{"compound": "a-InGaZnO4", "system": "In atom (bonded to 4 O; to 5 O without the defect; 2.74 Å from the defect) at an O vacancy (charge 0; the missing O was bonded to 2 In, 1 Ga and 1 Zn; nearest metals Ga at 1.4 Å, In at 2.0 Å, Zn at 2.5 Å, In at 2.7 Å and Zn at 3.2 Å)", "method": "r²SCAN", "remark": "such values missed their lab check, which had only other elements; a learned potential made the glass", "quadrupole coupling constant C_Q of ¹¹⁵In [MHz]": -129, "EFG asymmetry parameter η": 0.76}